* monoclinic HfO$_2$, substitutional La impurity at the Hf site next to a substitutional Zr impurity at the Hf site (La$_{\mathrm{Hf}}$–Zr$_{\mathrm{Hf}}$), charge +2, spin 3/2, about C1 symmetry, nucleus: O with 1 O at 2.10 Å and 4 Hf at 2.20 to 2.45 Å, 8.04 Å from the atom with the most spin: HSE06 principal component of A(¹⁷O) with the smallest absolute value -0.55 MHz, intermediate-magnitude principal value of the ¹⁷O hyperfine tensor -0.86 MHz, ¹⁷O A-tensor eigenvalue of largest magnitude -73.7 MHz, core-polarization contribution to the ¹⁷O isotropic hyperfine coupling constant 20.8 MHz